Calculated properties

* Y2PoS (space group R-3m): r²SCAN+rVV10 density 6.76 g/cm³, energy above competing phases 20 meV/atom, cohesive energy 5.32 eV/atom, states at Fermi level 0.21 per eV per atom
* BiCuO₂ (space group P2₁/m): r2SCAN density 7.83 g/cm³, energy above competing phases 49 meV/atom, cohesive energy 3.93 eV/atom